Simulation summary

When FeOCl-type ClNZr is calculated with hybrid DFT (HSE06) (remark: or more), the hole mass in HSE06, in the heaviest direction is 50 mₑ.
We ran hybrid DFT (HSE06) on F13H8K6Mg7Na (space group P4mm) (remark: or more) and found that its hole mass in HSE06, in the heaviest direction is 50 mₑ.
When F13H8K3Mg7NaRb3 (space group Pmm2) (carriers: holes) is calculated with hybrid DFT (HSE06) (remark: or more), the hole mass in HSE06, in the heaviest direction is 50 mₑ.
When As3I5In2Zn4 (space group Pmm2) (carriers: both) is calculated with hybrid DFT (HSE06) (remark: or more), the hole mass in HSE06, in the heaviest direction is 50 mₑ.